First-principles data

* CsMnFeSe₃ (space group C222₁, orthorhombic): DFT-HSE06 calculated direct gap E_g^dir 1.82 eV
* Li₂CdCl₄ (space group Imma, orthorhombic): r²SCAN+rVV10 net spin moment 0.00 μB/atom
* ZrNiGa₂ (space group Cmcm, orthorhombic): DFT-r2SCAN volumetric mass density 7.86 g/cc, decomposition energy ΔE_d (compound minus competing phases) -32 meV/atom, cohesive energy of the solid 4.65 eV/atom, N(E_F) 0.48 per eV per atom
* RbCu₂As (space group I4₁/amd, tetragonal): DFT-HSE06 cell volume per atom 28.3 A^3/atom